Q: What does vdW-DF3-opt2 give for a tin dopant on an arsenic site in ZnPdLa2As2O2 [P-4m2] (site fraction 1/8) (remark: doubtful: it includes the strain energy of another functional's geometry)?
A: The substitutional energy is 0.43 eV.